First-principles data

one nitrogen atom introduced into the amorphous W₄N structure, in one cell, at the most stable site, with nearby atoms W 2.03, W 2.06, W 2.13, W 2.14, W 2.16 Å away, without zero-point energy | RPBE on rescaled r²SCAN geometries (remark: not checked against measurements; a learned potential made the glass) | energy of solution per solute atom at the most favorable site with respect to gas-phase N₂: -0.87 eV
one chlorine atom introduced into the amorphous Ti₄₂C₁₇N₄₁ structure, in one cell, at the most stable site, with nearby atoms Ti 2.58, Ti 2.86, Ti 2.87, N 2.95, Ti 3.05, Ti 3.17 Å away, without zero-point energy | r2SCAN meta-GGA (remark: not checked against measurements; a site's energy may be too low, if the glass itself settled; a most stable site has a host atom moved to another place, and a lower one may have been missed; a learned potential made the glass) | energy of solution per solute atom at the most favorable site with respect to gas-phase Cl₂: -1.65 eV
one helium atom introduced into the amorphous MoN structure, in one cell, at the most stable site, with nearby atoms N 2.13, N 2.22, N 2.23, Mo 2.28, N 2.28, Mo 2.68, Mo 2.73, Mo 2.85, Mo 2.88 Å away, without zero-point energy | r2SCAN meta-GGA (remark: not checked against measurements; a learned potential made the glass) | solution energy at the most stable site per atom, from He gas: 1.11 eV
one sulfur atom introduced into the amorphous WSi₂ structure, in one cell, at the most stable site, with nearby atoms Si 2.19, Si 2.36, Si 2.36, W 2.47 Å away, without zero-point energy | PBEsol on rescaled r²SCAN geometries (remark: not checked against measurements; a most stable site has a host atom moved to another place, and a lower one may have been missed; a learned potential made the glass) | E_sol (most stable site, per atom, vs. triplet S₂ gas): -1.19 eV